According to r2SCAN+rVV10, a surface W atom (bonded to H and 10 W, and to C and Pt of the adsorbate; 0.1 Å above the adsorbate-free surface's top heavy atom) beside intact adsorbed Pt(MeCp)Me3 on bare W(110) (coverage 0.88 per nm²) (remark: partly dissociated, with a bond stretched by over 18%; at best metastable, as a reacted form is lower) has an internuclear distance of the tungsten-hydrogen bond of 1.99 Å, a shortest W–W bond of 2.73 Å, a maximum bond distance r_max(W–W) of 3.28 Å, a W–C bond length to the adsorbate of 2.45 Å and a W–Pt bond length to the adsorbate of 2.64 Å.